Crystal	Symmetry	Theory	Mass density [g/cc]	E$_{hull}$ (compound itself excluded from the hull) [meV/atom]	Cohesive energy E$_c$ [eV atom⁻¹]	Density of states at the Fermi level [per eV per atom]
Ni$_3$Ga$_2$Ge	Immm, orthorhombic	DFT (r2SCAN)	7.77	-13	4.29	0.48